Computed values

An O atom (bonded to 2 Ga and 1 Zn at 1.81 to 1.95 Å) in amorphous Ga-Zn oxide (Ga:Zn = 1:1) (defect-free, quenched sample 5) was studied in LAK on r2SCAN geometries (remark: such values missed their lab check; a learned potential made the glass), where its ¹⁷O NMR quadrupolar coupling parameter C_Q equals 4.54 MHz.
An O atom (bonded to 4 Ga; 2.79 Å from the defect) at an O vacancy (charge 0; the missing O was bonded to 3 Ga; nearest metals Ga at 1.5 Å, Ga at 1.5 Å, Ga at 2.4 Å, Ga at 2.9 Å and Ga at 3.3 Å) in amorphous Ga-Zn oxide (Ga:Zn = 5:1) was studied in LAK on r2SCAN geometries (remark: such values missed their lab check; a learned potential made the glass), where its ¹⁷O NMR quadrupolar coupling parameter C_Q equals -2.24 MHz.
An O atom (bonded to 1 In and 2 Ga; 2.96 Å from the defect) at an O vacancy with one H 2.5 Å away (charge -1; as H on metal; the missing O was bonded to 3 In; the metals nearest to the vacant site are In at 1.6 Å, In at 1.9 Å, In at 2.2 Å, Ga at 3.2 Å and In at 3.5 Å) in amorphous ternary oxide containing indium and gallium in a mole ratio of 1 to 1 was studied in LAK on r2SCAN geometries (remark: such values missed their lab check; a learned potential made the glass; metals trap two of the electrons, and in HSE06 such forms are almost never as stable as charge +1), where its ¹⁷O NMR quadrupolar coupling parameter C_Q equals 4.47 MHz.
Within DFT (r2SCAN), an O atom (bonded to 1 In and 3 Zn; 2.98 Å from the defect) at an O vacancy (charge 0; the missing O was bonded to 2 In and 2 Zn; nearest metals Zn at 1.8 Å, In at 2.2 Å, In at 2.2 Å, Zn at 2.4 Å and Zn at 3.1 Å) in amorphous ternary oxide containing indium and zinc in a mole ratio of 1 to 3 (remark: such values missed their lab check; a learned potential made the glass; it may ionize in a larger cell) is found to have a ¹⁷O NMR quadrupolar coupling parameter C_Q of -2.59 MHz and an EFG asymmetry parameter η of 0.48.
Within HSE06 on r2SCAN geometries, an O atom (bonded to 3 Ga; 3.43 Å from the defect) at an O vacancy (charge +2; the missing O was bonded to 3 Ga; nearest metals Ga at 2.4 Å, Ga at 2.8 Å, Ga at 2.9 Å, Ga at 3.2 Å and Ga at 3.3 Å) in amorphous indium gallium zinc oxide with an atomic ratio of In:Ga:Zn = 1:4:1 (remark: such values missed their lab check; a learned potential made the glass; includes a lasting rearrangement of the glass) is found to have a ¹⁷O NMR quadrupolar coupling parameter C_Q of 5.96 MHz.
An O atom (bonded to 1 Ga and 2 Zn; to 1 Ga and 3 Zn without the defect; 2.14 Å from the defect) at an O vacancy (charge +2; the missing O was bonded to 3 Zn; nearest metals Zn at 1.8 Å, Zn at 1.9 Å, Ga at 3.0 Å, Ga at 3.1 Å and Ga at 3.2 Å) in amorphous ternary oxide containing gallium and zinc in a mole ratio of 1 to 2 was studied in DFT (r2SCAN) (remark: such values missed their lab check; a learned potential made the glass; includes a lasting rearrangement of the glass), where its ¹⁷O NMR quadrupolar coupling parameter C_Q equals 4.76 MHz and its EFG asymmetry parameter η equals 0.61.
An O atom (bonded to 1 In, 1 Ga and 2 Zn; 3.10 Å from the defect) at an O vacancy holding one H (charge +1; as H on metal; the missing O was bonded to 1 Ga and 3 Zn; nearest metals Ga at 1.7 Å, Zn at 2.0 Å, Zn at 2.1 Å, Zn at 2.6 Å and Zn at 3.4 Å) in amorphous indium gallium zinc oxide with an atomic ratio of In:Ga:Zn = 1:3:6 was studied in DFT (r2SCAN) (remark: such values missed their lab check; a learned potential made the glass), where its ¹⁷O NMR quadrupolar coupling parameter C_Q equals 3.52 MHz and its EFG asymmetry parameter η equals 0.71.
An O atom (bonded to 4 Zn at 1.92 to 1.99 Å) in amorphous In-Ga-Zn oxide (In:Ga:Zn = 1:1:4) (defect-free, quenched sample 6) was studied in LAK on r2SCAN geometries (remark: such values missed their lab check; a learned potential made the glass), where its ¹⁷O NMR quadrupolar coupling parameter C_Q equals 1.62 MHz.